Simulation summary

We ran r2SCAN+U on Mg$_4$CoO$_5$ [I4/m] and found that its formation energy is -2.69 eV/atom.